DFT results

With DFT (r2SCAN), we obtain for Ti3Ge (P42/n) (no spin) a mass density of 5.38 g cm⁻³, a cohesive energy (E_coh) of 4.96 eV per atom and a Fermi-level density of states of 1.00 per eV per atom.